Simulation summary

compound; space group; case; theory; remark; result; experimental value
Pt2Ge2TeS; P21; at 10 GPa; DFT (PBEsol); without LO-TO splitting; top optical phonon 325 cm⁻¹; -
In1 Li1 Pt1 Zr1; #216; -; AM05; -; lowest optical phonon at the zone centre (negative if imaginary) 152.5 cm⁻¹; -
Mo7 Ta1; #65; -; HSE06 hybrid DFT; -; energy of formation -0.1 eV per atom; -
Mg5OSe4; I-4m2; -; DFT (PBEsol); -; "elastic constant C13 41.00 GPa; elastic constant C33 71.18 GPa; elastic constant C44 18.19 GPa; Poisson's ratio (Hill average) 0.330; longitudinal speed of sound in a polycrystal 4.986 km/s; transverse speed of sound in a polycrystal 2.510 km/s"; -
MgAg2SiS4; I-42m; -; mTASK; -; mean electron mass 0.32 electron masses; -
MgCu2SiSeTe3; Cm; +2.25% biaxial strain in the (001) plane; PET-MAD-S 1.6 (machine-learned potential); -; volume 27 Å³ per atom; -
copper(I) nitride (Cu3N); #221; +2.25% equibiaxial strain in (001), other strain components zero; r2SCAN meta-GGA; -; lowest optical phonon at the zone centre (negative if imaginary) 90.57 cm⁻¹; -
magnesium indium telluride (MgIn2Te4); #111; -; DFT (PBEsol); -; "elastic constant C13 20.00 GPa; elastic constant C33 33.10 GPa; elastic constant C44 17.61 GPa; Poisson's ratio (Hill average) 0.286; longitudinal speed of sound in a polycrystal 2.934 km/s; transverse speed of sound in a polycrystal 1.607 km/s"; -
Au5 Cr2 Ir1; #139; -; HSE06 hybrid DFT; -; "density of states within about 0.2 eV of the Fermi level 0.357 states/eV per atom; spin polarisation near the Fermi level 60.58 %; largest spin moment on one atom 3.989 μB"; -
niobium (Nb); #70; (010) in-plane biaxial strain of +0.75%; EAM (force field); -; lowest optical phonon at the zone centre (negative if imaginary) 106.5 cm⁻¹; -
Al3AsSb2; Imm2; -; PET-MAD-S 1.6 (machine-learned potential); -; bulk modulus 55 GPa; -
CoAu3; P4/mmm; -; MACE-MPA-0 (machine-learned potential); not the ground state; volume 16 Å³ per atom; -
lithium peroxide (LiO); #12; -; RPA@r2SCAN; doubtful: it includes the strain energy of another functional's geometry; energy of formation -1.6 eV per atom; Li2O2 (P63/mmc): formation enthalpy -144.8 kcal/mol
Al1 Cu1 Mg1 Pt1; #216; -; rVV10; -; "density of states within about 0.2 eV of the Fermi level 0.299 states/eV per atom; mean Fermi velocity 10.59 10⁵ m/s"; -
Bi1 Li1 Rb2; #63; -; HSE06 hybrid DFT; -; "lattice constant a 11.26 Å; lattice constant b 8.926 Å; lattice constant c 6.628 Å; density 3.857 g/cm³; mean distance to the nearest neighbour 3.272 Å; shortest distance from Bi to its first shell of neighbours 2.752 Å"; -
B2 RhIn; -; -; WC; -; "density of states within about 0.2 eV of the Fermi level 0.630 states/eV per atom; mean Fermi velocity 3.940 10⁵ m/s"; -